TaVP2(100) surface (Imm2, orthorhombic), 8.1 Å film by vdW-DF => calculated band gap 0.00 eV